First-principles data

The V_Nb–F complex in Nb2N (space group P-31m) was studied in DFT-r2SCAN (remark: not checked against measurements), where its log10 of the vacancies per host atom needed to trap half of the F (100 °C) equals -32.4, its log10 of the vacancies per host atom needed to trap half of the F (400 °C) equals -18.2 and its log10 of the vacancies per host atom needed to trap half of the F (800 °C) equals -11.6.